PBEsol on rescaled r2SCAN geometries predicts that a free-standing 1.26 nm thick (101) film of Ru2Al3 (space group I4/mmm) (21 atomic layers, both faces Al-terminated and cut 0.58 Å above the next Al layer) (remark: this method missed its lab check on elements' work functions) has a work function Φ of 4.02 eV.
rev-vdW-DF2 predicts that a CO adlayer on the Al/Cu-terminated (001) surface of η2-CuAl (axis setting b < c < a) (1.23 nm² cell) has a work function of the adsorbate-covered surface at 0.8 per nm² of 4.16 eV, an average Bader charge per adsorbate at a coverage of 0.8 nm⁻² of -0.43 e, a work function of the adsorbate-covered surface at 4.1 per nm² of 4.44 eV, an average Bader charge per adsorbate at a coverage of 4.1 nm⁻² of -0.35 e, a work function of the adsorbate-covered surface at 5.7 per nm² of 4.46 eV and an average Bader charge per adsorbate at a coverage of 5.7 nm⁻² of -0.35 e.
RPBE on rescaled r2SCAN geometries predicts that an unsupported nanowire of diameter 0.92 nm with its axis along [110], made of AlNb3 (space group #223) (28 atoms per repeat, as Al7Nb21) (remark: this method missed its lab check on elements' work functions) has a work function Φ of 3.39 eV.
rev-vdW-DF2//r2SCAN+rVV10 predicts that bare TaN(100) in the cubic structure following hydrogen adsorption, 1.3 × 10¹⁴ cm⁻² H added (0.77 nm² cell) (remark: the starting surface has a lower form) has a WF of 3.93 eV and a Φ(modified) − Φ(unmodified) of 0.42 eV.
r²SCAN predicts that an unsupported nanowire of diameter 0.81 nm with its axis along [0001], made of Al3Pt2 (space group #164) (17 atoms per repeat, as Al10Pt7) (remark: this method missed its lab check on elements' work functions) has a work function Φ of 4.54 eV.
RPBE on rescaled r2SCAN geometries gives a freestanding 0.89-nm-thick (0001)-oriented thin film of Re (space group #194) (4 atomic layers) (remark: this method missed its lab check on elements' work functions) a work function Φ of 4.88 eV.
PBEsol on rescaled r2SCAN geometries gives a freestanding 0.44-nm-thick (101)-oriented thin film of Al3Zr (space group #139) (D023 structure, 9 atomic layers, both faces Al-terminated and cut 0.49 Å above the next Al layer) (remark: this method missed its lab check on elements' work functions; the relaxation wasn't fully converged) a work function Φ of 4.37 eV.
RPBE on rescaled r2SCAN geometries gives a freestanding 0.2-nm-thick (112)-oriented thin film of Pt2Si (space group #139) (1 atomic layer) (remark: this method missed its lab check on elements' work functions) a work function Φ of 5.48 eV.
RPBE on rescaled r2SCAN geometries predicts that a free-standing 3.9 nm thick (100) film of PtAl (space group P213) (32 atomic layers, both faces Al/Pt-terminated and cut 0.92 Å above the next Al/Pt layer) (remark: this method missed its lab check on elements' work functions) has a work function Φ of 4.39 eV.
PBEsol on rescaled r2SCAN geometries gives an unsupported nanowire of diameter 0.78 nm with its axis along [100], made of Si2Ti (space group #63) (12 atoms per repeat, as Ti4Si8) (remark: this method missed its lab check on elements' work functions) a work function Φ of 4.11 eV.
rev-vdW-DF2 predicts that an adlayer of NiCp on Al-terminated NiAl(100) (1.49 nm² cell) has a work function of the adsorbate-covered surface at 2.7 per nm² of 3.46 eV, an average Bader charge per adsorbate at a coverage of 2.7 nm⁻² of -1.39 e, a work function of the adsorbate-covered surface at 3.3 per nm² of 3.39 eV, an average Bader charge per adsorbate at a coverage of 3.3 nm⁻² of -1.42 e, a work function of the adsorbate-covered surface at 4.0 per nm² of 3.66 eV and an average Bader charge per adsorbate at a coverage of 4.0 nm⁻² of -1.41 e.
r2SCAN+rVV10 gives Rh(111) + 1.3 N/nm² (adsorbed on the bare surface) (0.75 nm² cell) (remark: its electronic state is in doubt; r2SCAN+rVV10's magnetism here may be an artefact; this method missed its lab check on level shifts) a WF of 5.36 eV and a Φ(modified) − Φ(unmodified) of 0.12 eV.
RPBE on rescaled r2SCAN geometries gives a free-standing 0.43 nm diameter [111] nanowire of TaC (space group Fm-3m) (10 atoms per repeat, as Ta5C5) (remark: this method missed its lab check on elements' work functions; partly reconstructed from the ideal cut; run without spin, though it may be magnetic) a work function Φ of 4.08 eV.
RPBE on rescaled r2SCAN geometries predicts that an unsupported nanowire of diameter 0.74 nm with its axis along [111], made of AlMo3 (space group #223) (24 atoms per repeat, as Al6Mo18) (remark: this method missed its lab check on elements' work functions) has a work function Φ of 3.60 eV.
PBEsol on rescaled r2SCAN geometries predicts that a freestanding 0.82-nm-thick (11-20)-oriented thin film of Al3Cu2 (space group #164) (4 atomic layers) (remark: this method missed its lab check on elements' work functions) has a work function Φ of 4.56 eV.
RPBE on rescaled r2SCAN geometries gives a freestanding 2.32-nm-thick (0001)-oriented thin film of Ti (space group #194) (10 atomic layers) (remark: this method missed its lab check on elements' work functions) a work function Φ of 3.98 eV.